Computed values

Compound & Functional & Remark & Log10 of an upper bound on the high-pressure rate constant in s⁻¹ (200 °C) & Log10 of an upper bound on the high-pressure rate constant in s⁻¹ (300 °C) & Log10 of an upper bound on the high-pressure rate constant in s⁻¹ (400 °C) \\
\hline
gas-phase reaction LaCl2(NMe2) → LaCl2 + NMe2 & a collision-limit estimate on ωB97M-V//PBE0-D3(BJ) & not checked against measurements & -22.2 & -15.0 & -10.0 \\
gas-phase reaction Mo(nPr)F5 → MoF5 + nPr & a collision-limit estimate on PBE0-D3(BJ) & not checked against measurements & 9.1 & 11.1 & 12.5 \\